With r2SCAN, we obtain for CaNi5Zn7 in Imm2, orthorhombic a wavelength (dip in reflectance) of 480 nm and a reflectance (dip in reflectance) of 53 %. With r2SCAN, we obtain for CuMgPtY in F-43m, cubic a wavelength (dip in reflectance) of 420 nm and a reflectance (dip in reflectance) of 26 %. With r2SCAN, we obtain for HfSnTi2 in P4/mmm, tetragonal a wavelength (dip in reflectance) of 480 nm and a reflectance (dip in reflectance) of 44 %. With r2SCAN, we obtain for Ge3La2Pt4Zr in P-4m2, tetragonal a wavelength (dip in reflectance) of 560 nm and a reflectance (dip in reflectance) of 41 %. With r2SCAN, we obtain for Hf2IrTc in Fm-3m, cubic a wavelength (dip in reflectance) of 430 nm and a reflectance (dip in reflectance) of 48 %. Calculations on MnTi3 in Cmcm, orthorhombic with r2SCAN yield a wavelength (dip in reflectance) of 450 nm and a reflectance (dip in reflectance) of 44 %. With r2SCAN, we obtain for SrNiSi3 in I4mm a wavelength (dip in reflectance) of 580 nm and a reflectance (dip in reflectance) of 47 %. Calculations on Ir2ScY in Cmmm, orthorhombic with r2SCAN yield a wavelength (dip in reflectance) of 440 nm and a reflectance (dip in reflectance) of 29 %. Calculations on TiZnAl in P-6m2 with r2SCAN yield a wavelength (dip in reflectance) of 480 nm and a reflectance (dip in reflectance) of 38 %. Calculations on TaRhPt in Imm2 with r2SCAN yield a wavelength (dip in reflectance) of 520 nm and a reflectance (dip in reflectance) of 50 %. Calculations on AuGe3Y3 in C2/m, monoclinic with r2SCAN yield a wavelength (dip in reflectance) of 720 nm and a reflectance (dip in reflectance) of 43 %. Calculations on ZnZr2 in I4/mmm, tetragonal with r2SCAN yield a wavelength (dip in reflectance) of 490 nm and a reflectance (dip in reflectance) of 52 %. With r2SCAN+rVV10, we obtain for KTa2Te4 in C2/m a wavelength (dip in reflectance) of 700 nm and a reflectance (dip in reflectance) of 28 %. With r2SCAN, we obtain for AgBaGeSr in F-43m, cubic a wavelength (dip in reflectance) of 620 nm and a reflectance (dip in reflectance) of 41 %. With r2SCAN+rVV10, we obtain for Au2CsKTe2 in P-3m1, trigonal a wavelength (dip in reflectance) of 670 nm and a reflectance (dip in reflectance) of 23 %. Calculations on AgPbTm in P-62m, hexagonal with r2SCAN yield a wavelength (dip in reflectance) of 660 nm and a reflectance (dip in reflectance) of 49 %. Calculations on S2SnTa in P-6m2, hexagonal with r2SCAN yield a wavelength (dip in reflectance) of 490 nm and a reflectance (dip in reflectance) of 34 %. With r2SCAN, we obtain for AgGa2Zn in P4/mmm, tetragonal a wavelength (dip in reflectance) of 620 nm and a reflectance (dip in reflectance) of 76 %. With r2SCAN, we obtain for C15 Co2Nb a wavelength (dip in reflectance) of 520 nm and a reflectance (dip in reflectance) of 54 %. With r2SCAN, we obtain for MgRh5Zr6 in Immm, orthorhombic a wavelength (dip in reflectance) of 460 nm and a reflectance (dip in reflectance) of 41 %. Calculations on Mg3Pd4Ga2 in P-3m1 with r2SCAN yield a wavelength (dip in reflectance) of 460 nm and a reflectance (dip in reflectance) of 31 %. Calculations on In12PdY4 in Im-3m, cubic with r2SCAN yield a wavelength (dip in reflectance) of 720 nm and a reflectance (dip in reflectance) of 65 %. Calculations on Al3Mg2Pd2 in C2/m, monoclinic with r2SCAN yield a wavelength (dip in reflectance) of 390 nm and a reflectance (dip in reflectance) of 54 %. With r2SCAN, we obtain for Ga4Ni2Zn in R-3m, rhombohedral a wavelength (dip in reflectance) of 530 nm and a reflectance (dip in reflectance) of 55 %. With r2SCAN, we obtain for AuBa3Pt in C2/m, monoclinic a wavelength (dip in reflectance) of 500 nm and a reflectance (dip in reflectance) of 19 %. Calculations on Cu2SSeSr in Cmcm, orthorhombic with r2SCAN yield a wavelength (dip in reflectance) of 430 nm and a reflectance (dip in reflectance) of 24 %. Calculations on SbSe2Te3Y6 in C2/m, monoclinic with r2SCAN+rVV10 yield a wavelength (dip in reflectance) of 510 nm and a reflectance (dip in reflectance) of 19 %. Calculations on Ge2NdRh in Cmcm, orthorhombic with r2SCAN yield a wavelength (dip in reflectance) of 430 nm and a reflectance (dip in reflectance) of 38 %. With r2SCAN, we obtain for Al5HfPd2 in I4/mmm, tetragonal a wavelength (dip in reflectance) of 400 nm and a reflectance (dip in reflectance) of 50 %. Calculations on In3LaNi in I4mm, tetragonal with r2SCAN yield a wavelength (dip in reflectance) of 420 nm and a reflectance (dip in reflectance) of 48 %. With r2SCAN, we obtain for PbSe2Ta in P-6m2, hexagonal a wavelength (dip in reflectance) of 530 nm and a reflectance (dip in reflectance) of 36 %. With r2SCAN, we obtain for MgZn17Zr in R3m, rhombohedral a wavelength (dip in reflectance) of 670 nm and a reflectance (dip in reflectance) of 63 %.